{"formula": "O2Si", "sg": "P6_322", "xc": "BLYP", "hole conductivity effective mass (directional harmonic mean) [m₀]": 1.775}
{"formula": "Al5As4InP2", "sg": "P3m1", "case": "at a pressure of 0.5 GPa", "xc": "GGA-PBEsol", "hole conductivity effective mass (directional harmonic mean) [m₀]": 0.266}
{"formula": "HP-Bi2O3", "xc": "r2SCAN+rVV10", "hole conductivity effective mass (directional harmonic mean) [m₀]": 1.093}
{"formula": "Cu2Se3Si", "sg": "Cc", "case": "(010) biaxial strain, ε = +1.5%", "xc": "r2SCAN meta-GGA", "hole conductivity effective mass (directional harmonic mean) [m₀]": 0.347, "strain energy per atom [meV atom⁻¹]": 3.555, "mean in-plane stress (negative in compression) [GPa]": 1.884}